| Formula | Symmetry | Theory | Remark | Result |
|---|---|---|---|---|
| monoclinic Ir1 Li1 Nd1 O6 Pb1 | P21, monoclinic | r2SCAN | 4f moments left out | largest atomic magnetic moment 0.96 Bohr magnetons; μ0M 0.00 T; ferromagnetic stabilization energy relative to the lowest competing magnetic order -157 meV per magnetic atom |
| NbRh3 | Pm-3m | r2SCAN | - | formation enthalpy -0.6 eV atom⁻¹ |